With TM, we obtain for a substitutional F impurity at the Cl site (2-fold site) in RbCl3 (R-3m) (2.08% F) a calculated largest energy gap near the Fermi level of 1.834 eV and a calculated HOMO-LUMO energy gap ΔEHL of 1.834 eV.
Calculations on Zn7MgSe2Te6 (P1) with HSE yield a calculated largest energy gap near the Fermi level of 2.043 eV and a calculated HOMO-LUMO energy gap ΔEHL of 2.043 eV.